DFT results

clean Co(0001), reaction MoOCl4 → MoCl4* + O*, 0.84 nm² cell, gas at 10 Pa / transition-state theory on rev-vdW-DF2//r2SCAN+rVV10 (remark: this method missed its lab check on sticking probabilities; other bonds change too; the adsorbed molecule has a nearly broken bond; the path was followed in a higher electronic state; the product can fall back, so it assumes a further step that takes 1 s; with estimated vibrations) / log10 of the net rate per site in s⁻¹ at 150 °C, ignoring competing reactions -2.5 / log10 of the net rate per site in s⁻¹ at 250 °C, ignoring competing reactions -2.1 / log10 of the net rate per site in s⁻¹ at 350 °C, ignoring competing reactions -1.9 / log10 of the net rate per site in s⁻¹ at 450 °C, ignoring competing reactions -1.7
cubic strontium titanium oxide, As substitutional on Sr (As_Sr) / r2SCAN with HSE06 band edges + a hydrogenic model with r2SCAN's band mass (remark: the host's gap is unsure) / (1+/0) charge transition level above the VBM 3.33 eV / (1+/0) charge transition level below the CBM 0.00 eV
amorphous form of InGaZnO4, Ga atom (neighbours O at 1.79, 1.85 and 1.89 Å; H at 1.61 Å; nearest metal Ga at 2.99 Å; 1.61 Å from the defect) at an O vacancy holding one H (charge +1; as H on metal; the missing O was bonded to 1 In, 1 Ga and 2 Zn; nearest metals Ga at 1.9 Å, Zn at 2.3 Å, Zn at 2.4 Å, In at 2.5 Å and Zn at 3.2 Å) / LAK on r2SCAN geometries (remark: such values missed their lab check; a learned potential made the glass) / ⁷¹Ga C_Q -15.6 MHz / asymmetry parameter η of the electric field gradient tensor 0.77
gas-phase dissociative electron attachment e⁻ + Mo(NtBu)F2 → Mo(NtBu)F⁻ + F / B2GP-PLYP-D3(BJ)//ωB97X-D3(BJ) (remark: not checked against measurements; spin-contaminated) / thermochemical threshold at 0 K 4.15 eV
trigonal Te [P3121], interstitial Li, with the pure elements as reservoirs / r2SCAN+rVV10 with HSE06 band edges (remark: an unsure finite-size correction; a lower state may be missing; not checked against measurements) / defect formation enthalpy with the Fermi energy at midgap -1.04 eV / stable charge state q at midgap EF 1 e
substitutional chlorine impurity (Cl_O) in amorphous In-Ga-Zn-O of composition In:Ga:Zn = 2:3:1 / r²SCAN (remark: a learned potential made the glass; not checked against measurements; some of its traps are shallow in r2SCAN, and may ionise in a larger cell) / σ of ε(+1/-1) over sites 0.38 eV
O interstitial in amorphous In-Ga-Zn-O (In:Ga:Zn = 1:3:6), at a site where it rests at charge 0 as a peroxide ion, with O bonded to Ga at 1.88 Å, Zn at 2.04 Å, and O bonded to Ga at 1.99 Å, Zn at 2.00 Å / HSE06 (relaxed in HSE06) (remark: a learned potential made the glass; not checked against measurements, and a related check on crystals missed; one site in one model) / (0/2-) charge transition level above the VBM 1.55 eV
gaseous VO2Br, name: bromodioxovanadium / binary-encounter-Bethe (BEB) theory on Hartree-Fock orbitals with an ωB97M-V threshold (remark: not checked against measurements; Hartree-Fock's electronic state may differ from DFT's) / Maxwell-averaged electron ionisation rate coefficient ⟨σv⟩ at Te = 2 eV 1.3e-16 m³/s / Maxwell-averaged electron ionisation rate coefficient ⟨σv⟩ at Te = 3 eV 1.3e-15 m³/s / Maxwell-averaged electron ionisation rate coefficient ⟨σv⟩ at Te = 5 eV 1e-14 m³/s / Maxwell-averaged electron ionisation rate coefficient ⟨σv⟩ at Te = 10 eV 5.8e-14 m³/s
Ru on Mo's site in amorphous MoN, mean over sites / r²SCAN (remark: a learned potential made the glass) / q_Bader(Ru) 0.60 e / atoms-in-molecules (AIM) volume of Ru 13.5 Å^3 / m_Ru 0.0 Bohr magnetons / nearest-neighbor distance of Ru 2.05 angstrom
gaseous Si2H3, name: disilenyl radical / B2GP-PLYP-D3(BJ)//ωB97X-D3(BJ) / ionization energy (adiabatic) 7.44 eV / adiabatic electron affinity 2.09 eV
wurtzite CoO(0001) with 5.7 bridging OH per nm² (a model of cobalt's native oxide), reaction O-H* + Hf(NMe2)4 → O-Hf(NMe2)3* + HNMe2 (Hf(NMe2)4 = tetrakis(dimethylamido)hafnium) at a full inhibitor layer of aniline (bound by aniline + OH* → C6H6N* + H2O; 3.6 per nm²), 1.40 nm² cell, gas at 10 Pa / transition-state theory on optB88-vdW//r2SCAN+rVV10 (remark: not checked against measurements; a product has no bond to the surface, and might desorb; a surface atom is drawn up, over an unknown barrier; this method nearly closes the oxide's gap; with estimated vibrations) / log10(k_rev/s⁻¹) at 250 °C 2.7
NiCp2 adsorbed on β-Si3N4(0001) with 6.0 NH2 and 6.0 NH per nm², coverage 0.67 per nm², intact / rev-vdW-DF2//r2SCAN+rVV10 (remark: not checked against measurements) / energy of adsorption, negative when adsorption is favorable -0.44 eV
ZrO2:Ge (Pca2₁, Ge on 6.25% of cation sites), stress-free, one quasi-random Zr30Ge2O64 cell / LDA / direction-averaged clamped-strain static permittivity 25.9 / κ along the long axis a (static, fixed strain) 20.7 / static relative permittivity εr along the b axis at constant strain 28.1 / static relative permittivity εr along the polar c-axis at constant strain 29.1
amorphous SiO2 film surface with an areal OH density of 4.1/nm², reaction O-H* + Ru(tmm)(CO)3 → O-Ru(CO)3(tmm·H)* (Ru(tmm)(CO)3 = tricarbonyl(trimethylenemethane)ruthenium) at a full inhibitor layer of butanoic acid (bound by nPrCOOH + OH* → C4H7O2* + H2O; 3.4 per nm²), 1.45 nm² cell / rev-vdW-DF2//r2SCAN+rVV10 (remark: not checked against measurements; an unconfirmed saddle; one patch of a glass that a learned potential made; the slab has a lower form) / energy of the transition state with respect to the separated reactants 1.35 eV / activation barrier from the adsorbed state 1.98 eV / ETS(inhibited) − ETS(uninhibited), each at its best site 1.11 eV
monoclinic hafnium dioxide [P21/c], S substitutional on O (S_O), in its lowest form at each charge / HSE (remark: not checked against measurements) / lowest principal value of the defect elastic dipole, q = +2, Fermi energy at the valence-band maximum (expansion positive) 5.0 eV / middle eigenvalue of the elastic dipole tensor, charge state +2, EF at the valence band maximum (positive for lattice expansion) 11.3 eV / P_max(q = +2, EF = E_VBM), largest eigenvalue of the elastic dipole tensor (positive = expansion) 18.4 eV
2×1-reconstructed Si(100) with both atoms of each dimer terminated by one H apiece, MoOF4 adsorbed, 1.18 nm² cell / r2SCAN+rVV10 (remark: an electron probably moves on adsorption) / minimum interatomic distance between Mo of the adsorbed molecule and H of the substrate surface 2.26 angstrom
amorphous SiO2 with one OH group to six Si (modelled as Si36O75H6), reaction Si-O + HF → Si-F + H-O of one molecule with one Si-O bond, at one 1.62 Å bond picked for a low product, with the attacked Si bonded to 4 O, and the leaving O to 2 Si at an angle of 138° to the bond / r2SCAN on r2SCAN+rVV10 geometries (remark: not checked against measurements; the glass is a bond-switching model) / initial-state energy (molecule next to the bond) referenced to the free gas and the bare glass -0.42 eV
SiBrCl adsorbed on Si-terminated ZrSi2(021) (axes c < a < b) / rev-vdW-DF2 (remark: some starts fell apart, so it may be short-lived) / d_min(Si_ads-Si_surf) 2.40 angstrom / smallest bond length between Si of the adsorbate and Zr of the surface 3.29 angstrom / r(Cl–Si) within the adsorbate 2.10 angstrom / r(Si–Br) within the adsorbate 2.29 angstrom
H segregant at the Ti-terminated Ir(111)/TiN(111) coincidence interface, one solute atom per 1.02 nm², matched at 16:13 surface cells, rotated by 13.9°, TiN strained by 0.8% and 0.8% / RPBE (remark: the same calculation in r2SCAN missed its lab check; an idealized interface, with no sites tried inside the TiN; the conductor would break within itself first) / Rice-Wang strengthening energy per solute atom (positive = strengthening, negative = embrittling), solute remaining on the Ir surface -0.77 eV
wurtzite gallium(III) nitride, interstitial N (N_i), charge +1, spin 1, about Cs symmetry, nucleus: Ga with 4 N at 1.96 Å, 2.91 Å from the atom with the most spin / HSE / ⁶⁹Ga quadrupolar coupling constant CQ 2.43 MHz / ηQ 0.82 / site spin magnetisation (Voronoi-cell integration) 0.002 electrons / atomic s spin population ρs (PAW sphere) -0.001 electrons / spin-up minus spin-down p occupation in the atom's PAW sphere -0.001 electrons / d-orbital spin population in the atom's PAW sphere 0.001 electrons
surface-bound SiCl on the Ni-terminated (100) plane of delta-phase Ni2Si (unit-cell axes b < a < c), 1.05 nm² cell / r2SCAN+rVV10//rev-vdW-DF2 (remark: not checked against measurements; the surface itself rearranges; at best metastable in rev-vdW-DF2) / mean energy of formation per adspecies at a surface density of 12.4 nm⁻², relative to SiH4(g), HCl(g) and H2(g) -1.07 eV
Al3Sc [Pm-3m], free-standing 1.88 nm thick (110) film, 13 atomic layers, both faces Al-terminated, 300 K, current along [001], by projection on atomic spheres / r²SCAN / relative contribution of atomic layer 1 from the top (aluminum) to the ballistic conductance 5.0 % / ballistic conductance projected onto layer 2 from the top (Al + Sc), normalized to the total 14.1 % / relative contribution of atomic layer 3 from the top (aluminum) to the ballistic conductance 3.3 % / ballistic conductance projected onto layer 4 from the top (Al + Sc), normalized to the total 12.0 % / relative contribution of atomic layer 5 from the top (aluminum) to the ballistic conductance 3.2 % / ballistic conductance projected onto layer 6 from the top (Al + Sc), normalized to the total 11.0 %
an O vacancy holding one H in amorphous In-Ga-Zn oxide (In:Ga:Zn = 1:1:2), mean over 4 sites with 2 Ga + 1 Zn around the site / HSE (remark: a learned potential made the glass; not checked against measurements; the RPA puts such levels lower in energy; some of its traps are shallow in r2SCAN, and may ionise in a larger cell) / (1+/1-) charge transition level below the CBM -0.54 eV
one W atom on defect-free freestanding single-layer 1H-WSe2 / HSE06+rVV10 on r2SCAN+rVV10 geometries (remark: the same calculation in r2SCAN+rVV10 missed its lab check) / ΔETS for atom permeation, referenced to the gas-phase atom -0.64 eV